RPBE//r2SCAN+rVV10 gives the reaction C4H7O* → C3H7* + CO* at a full inhibitor layer of butanoic acid (bound by nPrCOOH → C4H7O* + O* + ½ H2; 4.0 per nm²) on bare W(110) surface (surface cell area 1.48 nm²) (remark: r2SCAN+rVV10 missed its lab check on layers' densities and losses; the products may lie far above their lowest places) a reaction energy with products adsorbed of 1.86 eV. DD-PBE0 on HSE06 geometries predicts that a C-for-N substitution (C(N)) in AlN (charge 0, spin 1/2, about Cs symmetry, nucleus: Al with 4 N at 1.89 to 1.92 Å, 4.79 Å from the atom with the most spin) has a quadrupole coupling constant C_Q(²⁷Al) of 3.02 MHz and a N↑ − N↓ in the atom's Voronoi cell of 0.005 electrons. one-shot HSE06 on r2SCAN+rVV10 orbitals and geometries gives a vacuum-separated HfO2 (100) slab containing 6 cation planes and constructed from the non-centrosymmetric orthorhombic structure (space group Pca2_1) (polar axis along c, 2 O replaced by NH on each surface per 25 Å² cell) (remark: not checked against measurements) an E_surf (mean of both faces, relative to the crystal and free NH3 and H2O at 0 K) of 2.8 J/m², an E_rel w.r.t. bulk monoclinic P21/c, NH3(g) and H2O(g) at 0 K of 810.2 meV per cation, a total energy of the corresponding bulk phase relative to the bulk m-phase (P21/c) of 71.9 meV per cation and a substitution energy relative to the clean slab, per O replaced by NH, with NH3 as reactant and H2O as by-product (negative if exothermic) of 1.008 eV. PBEsol on HSE06 geometries gives the vacancy–F complex (V(N)–F(O)) in sinoite (Si2N2O) (-1 charge state, S = 1/2, symmetry close to C1) a summed spin population Σρ(F) of 0.02 electrons, a summed spin population Σρ(N) of 0.21 electrons, a summed spin population Σρ(O) of 0.04 electrons and a summed spin population Σρ(Si) of 0.73 electrons.